PET-OMat-S (machine-learned potential) run on 1T''-NbTe2, Cd(Nb) (site 2 of 2), 1 out of 9 finished: ΔE_sub = 1.87 eV
rVV10 run on PbGeI4 (space group C2/m), two-dimensional structure, 3-layer stack finished: VBM depth below vacuum = 6.17 eV